Simulation summary

| Formula | Space group | Case | Functional | Remark | Result |
|---|---|---|---|---|---|
| Nb3Ge | Pm-3m | - | r2SCAN | doubtful | mean magnitude of the group velocity on the Fermi surface 3.320 10⁵ m/s |
| delta-AuSn | P63/mmc | -4.5% biaxial strain in the (11-20) plane | PBE | doubtful | mean magnitude of the group velocity on the Fermi surface 10.03 10⁵ m/s |
| GaAlNAs | R3m | keeping the GaAlNP lattice | PBE | doubtful | mean magnitude of the group velocity on the Fermi surface 5.998 10⁵ m/s |
| CdMnSSe | R3m | - | PBEsol | not the ground state | mean magnitude of the group velocity on the Fermi surface 3.323 10⁵ m/s; maximum site-projected spin moment 4.205 Bohr magnetons |
| AuPd3 | Pm-3m | on the lattice of AuCu3 | PBEsol | - | mean magnitude of the group velocity on the Fermi surface 3.480 10⁵ m/s |
| SnZnS2 | P4/mmm | - | r2SCAN | doubtful | mean magnitude of the group velocity on the Fermi surface 8.289 10⁵ m/s |
| NaIn3 | Pm-3m | - | rSCAN | doubtful | mean magnitude of the group velocity on the Fermi surface 10.29 10⁵ m/s |
| MnPdAsCl | P3m1 | under 4 GPa pressure | PBE | - | mean magnitude of the group velocity on the Fermi surface 2.873 10⁵ m/s; maximum site-projected spin moment 2.878 Bohr magnetons |